Ga₂Fe₂YC (P4/mmm, tetragonal) (+1.5% (001) biaxial strain) was studied in PET-OMat-S (machine-learned potential) (remark: without LO-TO splitting), where its highest Γ-point phonon frequency equals 468 cm⁻¹.